{"compound": "beta-trisilicon tetranitride", "system": "C(Si), charge -3, spin 1/2, about C1 symmetry, nucleus: Si with 4 N at 1.73 to 1.77 Å, 3.03 Å from the atom with the most spin", "method": "HSE06 hybrid DFT", "remark": "this charge is never the stable one; the isotropic part lacks core polarization", "smallest-magnitude principal value of the ²⁹Si hyperfine tensor [MHz]": -15.5, "intermediate-magnitude principal value of the ²⁹Si hyperfine tensor [MHz]": -15.9, "largest-magnitude principal value of the ²⁹Si hyperfine tensor [MHz]": -23.6}
{"compound": "4H-carborundum", "system": "O(i)-P(Si) pair, 4H polytype, charge 0, spin 1/2, on the hexagonal site of Si, about Cs symmetry, nucleus: Si with 4 C at 1.88 to 1.90 Å, 2.71 Å from the atom with the most spin, mean of 2 alike", "method": "HSE06 hybrid DFT", "remark": "this charge is never the stable one; the isotropic part lacks core polarization", "smallest-magnitude principal value of the ²⁹Si hyperfine tensor [MHz]": -29.3, "intermediate-magnitude principal value of the ²⁹Si hyperfine tensor [MHz]": -29.4, "largest-magnitude principal value of the ²⁹Si hyperfine tensor [MHz]": -31.8}
{"compound": "c-elemental silicon", "system": "Re(Si), charge 0, spin 1/2, about D2d symmetry, nucleus: Si with 4 Si at 2.35 to 2.36 Å, 3.86 Å from the atom with the most spin, mean of 8 alike", "method": "HSE06 hybrid DFT", "remark": "a mean over unlike nuclei or directions; the isotropic part lacks core polarization", "smallest-magnitude principal value of the ²⁹Si hyperfine tensor [MHz]": -14.5, "intermediate-magnitude principal value of the ²⁹Si hyperfine tensor [MHz]": -14.6, "largest-magnitude principal value of the ²⁹Si hyperfine tensor [MHz]": -20.1}
{"compound": "sinoite (disilicon dinitride oxide)", "system": "Fe(Si), charge 0, spin 2, about C1 symmetry, nucleus: Si with 1 O at 1.62 Å and 3 N at 1.70 to 1.73 Å, 3.11 Å from the atom with the most spin", "method": "HSE06 hybrid DFT", "remark": "the isotropic part lacks core polarization", "smallest-magnitude principal value of the ²⁹Si hyperfine tensor [MHz]": -3.69, "intermediate-magnitude principal value of the ²⁹Si hyperfine tensor [MHz]": -4.20, "largest-magnitude principal value of the ²⁹Si hyperfine tensor [MHz]": -6.10}